First-principles data

At the r²SCAN level, Cl at the C position (site 5 of 6) in Cr₃Ta₂NbC₆ (P3m1) (1 in 24) (remark: doubtful) shows a ΔE_sub of 1.88 eV.

At the r²SCAN level, Cd at the Ag position in chalcopyrite AgAlSe₂ (1 in 10) shows a ΔE_sub of 0.83 eV.

According to SG4, Nb at the Ta position (next to 12 Co, 1 Ta and 3 W) in Ta₃WCo₈ (P3m1) (1 in 9) (remark: doubtful: it includes the strain energy of another functional's geometry) has a ΔE_sub of 0.18 eV.

According to TM, Li at the Ca position (6-fold site) in Ca₅Ir₃O₁₂ (P6̄2m) (1 in 10) (remark: doubtful: it includes the strain energy of another functional's geometry) has a ΔE_sub of 3.93 eV.

At the PBEsol level, Y substituting for Sc in Sc2RhGa8 (Cmmm) (1 in 6) shows a ΔE_sub of -0.09 eV.

According to LDA, Bi at the Sn position (next to 2 S and 4 Se) in Pb₄Sn₂S₃Se₃ (P1) (1 in 4) (remark: doubtful: it includes the strain energy of another functional's geometry) has a ΔE_sub of 0.58 eV.

At the optB88-vdW level, Ni substituting for Ge in Fe3Ge (Fm-3m) (1 in 8) (remark: doubtful: it includes the strain energy of another functional's geometry) shows a ΔE_sub of 0.89 eV.

According to r²SCAN+D3(BJ), Ta substituting for Hf (site 2 of 2) in Hf2Pt2S3Se5 (P3m1) (1 in 8) has a ΔE_sub of 2.25 eV.

According to r²SCAN+SOC, Sn at the Pd position (site 1 of 2) in D022 NbPd₃ (1 in 27) has a ΔE_sub of 0.23 eV.

At the MACE-MPA-0 (machine-learned potential) level, Na at the Rb position in Rb₂MnSe₂ (Ibam) (1 in 12) (remark: not the ground state) shows a ΔE_sub of 0.48 eV.

According to rMS-RPBEl, Au substituting for Ag in CaAg2Zn2 (I4/mmm) (1 in 10) (remark: doubtful: it includes the strain energy of another functional's geometry) has a ΔE_sub of -0.66 eV.

At the HSE06 level, Sr substituting for Ba (18-fold site) in Ba3Ir4Ge16 (Fmmm) (1 in 6) shows a ΔE_sub of 0.34 eV.